Computed values

Q: What does ωB97M-V/SMD//B3LYP-D4 with no outer waters give for [Ga(C2H3O3)(H2O)4]2+ in water (octahedral, singlet, ligand bound by 1 alcohol OH and 1 carboxyl O, protonated at coordinated alcohol O; ligand, in any protonation state: glycolate)?
A: The Wiberg bond order from Ga to the ligand's carboxyl O is 0.49, the Wiberg bond order from Ga to the ligand's alcohol OH is 0.37, the lowest Wiberg bond order from Ga to water is 0.38 and the highest Wiberg bond order from Ga to water is 0.41.

Q: What does ωB97M-V/SMD//B3LYP-D4 with no outer waters give for aqueous [Ga(C2HO4)(H2O)5]²⁺ (octahedral, singlet, ligand bound by 1 carboxyl O, protonated at carboxyl O; ligand, in any protonation state: oxalate)?
A: The Wiberg bond order from Ga to the ligand's carboxyl O is 0.46, the lowest Wiberg bond order from Ga to water is 0.39 and the highest Wiberg bond order from Ga to water is 0.42.